First-principles data

According to HSE06, Fe₂O₉S₂ [C2/m, monoclinic] has a calculated E_gap of 3.9 eV.

According to r2SCAN, Ac5Nb2O12 [C2/m] has a V/N of 17 Å³ per atom.

According to r2SCAN, La₂CaO₄ [Pnma, orthorhombic] has an electron DOS effective mass of 1.3 m₀, an effective density of states in the conduction band at 300 K of 3.9e+19 cm⁻³, an energy of the next conduction band above the lowest one of 0.33 eV, a hole effective mass of 2.2 m₀, a DOS effective mass m*_DOS (holes) of 3.3 m₀ and a VB effective density of states at 300 K of 1.5e+20 cm⁻³.

At the r2SCAN level, CuBi₃SrS₆ [Pmc2₁, orthorhombic] shows a mean Bader charge on strontium atoms of 1.54 e, a mean Bader charge on bismuth atoms of 1.36 e, a mean Bader charge on copper atoms of 0.47 e and a mean Bader charge on sulfur atoms of -1.02 e.

At the r2SCAN+U level, MoCr₂MnO₈ [Cmmm, orthorhombic] shows a V/N of 10 Å³ per atom.

According to r2SCAN, ZrNbAl4 [F-43m] has an ε1 at 633 nm of 6.8 and a dielectric loss factor ε″ at 633 nm wavelength of 26.

According to r2SCAN, Zn₅RuY₆ [Cmmm, orthorhombic] has an interband ε2 at 0.5 eV of 75, an interband ε2 at 0.75 eV of 34, an interband ε2 at 1 eV of 20, an interband ε2 at 1.25 eV of 16, an interband ε2 at 1.5 eV of 16 and an interband ε2 at 2 eV of 16.

At the r2SCAN+U level, K₂Co₃(SO₄)₃(OH)₂·2H₂O [Cmc2₁, orthorhombic] shows a m*h,∥c of 13 m₀ and a b-axis hole effective mass of 40 m₀.

At the r2SCAN level, Ni₃La₂P₄ [P-4m2, tetragonal] shows a V/N of 17 Å³ per atom.

According to r2SCAN, Y2Cu3ZnGe4 [P-4m2] has an E_f of -0.5 eV/atom.

According to r2SCAN, Cu₃Pt₂Pd₄ [C2/m, monoclinic] has a V/N of 14 Å³ per atom.

According to r2SCAN, PtIr₆Rh [P4/mmm, tetragonal] has a ρλ product along the least favorable axis of 5.04 ×10⁻¹⁶ Ω m².

At the r2SCAN level, CsBrF6 [R-3] shows an electron DOS effective mass of 14 m₀, an effective density of states in the conduction band at 300 K of 1.2e+21 cm⁻³, an energy of the next conduction band above the lowest one of 0.00 eV, a hole effective mass of 14 m₀, a DOS effective mass m*_DOS (holes) of 19 m₀ and a VB effective density of states at 300 K of 2.1e+21 cm⁻³.

According to r2SCAN, Mg2FeRuGe2 [Ibam] has an ωp of 1.88 eV, an rms Fermi velocity ⟨v_F²⟩^(1/2) of 3.12 ×10⁵ m/s, a λ × ρ0 of 47.2 ×10⁻¹⁶ Ω m², an ωp,min of 1.56 eV, a maximum plasma energy ħω_p of 2.29 eV and a product of bulk resistivity and mean free path (ρ0λ) along the optimal axis of 35.0 ×10⁻¹⁶ Ω m².

According to r2SCAN, Pd₈Ti₂Mg [C2/m, monoclinic] has a mean atoms-in-molecules (AIM) basin volume for Mg of 5.6 Å^3, a mean atoms-in-molecules (AIM) basin volume for Ti of 9.4 Å^3 and a mean atoms-in-molecules (AIM) basin volume for Pd of 17.8 Å^3.

At the r2SCAN level, Ca5Ag4Ge [P4/mmm] shows a modulus of rigidity of 19.9 GPa, a modulus of elasticity in tension of 51.5 GPa, a Poisson ratio of 0.30, a crystal density of 4.73 g/cm^3, an inverse volume compressibility of 42.0 GPa and a Ranganathan–Ostoja-Starzewski anisotropy index of 0.28.

According to r2SCAN, Rh₂Zr₃Si₄ [C2/m, monoclinic] has a mean Bader charge on zirconium atoms of 1.57 e, a mean Bader charge on rhodium atoms of -1.31 e and a mean Bader charge on silicon atoms of -0.52 e.

According to r2SCAN, Al₄CoHf [Pmma, orthorhombic] has a mean atoms-in-molecules (AIM) basin volume for Hf of 16.8 Å^3, a mean atoms-in-molecules (AIM) basin volume for Co of 29.5 Å^3 and a mean atoms-in-molecules (AIM) basin volume for Al of 11.7 Å^3.

According to r2SCAN, Mg3Rh2Au [Cmmm] has a DOS(EF) (with SOC) of 0.23 per eV per atom.

According to r2SCAN, ordered Rb₀.₅K₀.₅VO₃ [C2/c, monoclinic] has an electron effective mass at 3° from the c axis of 3.2 m₀, an effective electron mass in the b direction of 7.4 m₀ and an electron mass in a direction 3° away from the perpendicular to the b–c plane of 12 m₀.

At the r2SCAN+rVV10 level, C₁₀H₁₀CdCl₄N₂ [C2/c, monoclinic] shows a mean atoms-in-molecules (AIM) basin volume for N of 12.4 Å^3, a mean atoms-in-molecules (AIM) basin volume for H of 4.6 Å^3, a mean atoms-in-molecules (AIM) basin volume for Cd of 15.9 Å^3, a mean atoms-in-molecules (AIM) basin volume for C of 9.9 Å^3 and a mean atoms-in-molecules (AIM) basin volume for Cl of 30.9 Å^3.

At the r2SCAN+rVV10 shifted to the HSE06 gap level, C₈H₁₂FeKN₈ [C2/c, monoclinic] shows a direct optical absorption onset E_onset at 1 μm⁻¹ of 3.18 eV, a calculated absorption edge offset above Eg of 0.10 eV, a direct optical absorption onset E_onset at 10 μm⁻¹ of 4.71 eV, an optical absorption coefficient for vertical transitions at a wavelength of 589 nm of 0.00 per μm and an ideal PCE at 0.5 μm absorber thickness (direct transitions only) of 0.6 %.

According to r2SCAN+rVV10, AlLaTe₃ [C2/m, monoclinic] has an electron DOS effective mass of 0.85 m₀, an effective density of states in the conduction band at 300 K of 2e+19 cm⁻³, an energy of the next conduction band above the lowest one of 0.27 eV, a hole effective mass of 0.60 m₀, a DOS effective mass m*_DOS (holes) of 0.62 m₀ and a VB effective density of states at 300 K of 1.2e+19 cm⁻³.

According to r2SCAN, PdCa₄N₂ [Cmcm, orthorhombic] has a 4d orbital population per Pd atom (occupied states) of 9.8, an occupied Pd 4d band centre relative to the VBM of -2.23 eV, a 2p orbital population per N atom (occupied states) of 4.8 and an occupied N 2p band centre relative to the VBM of -1.02 eV.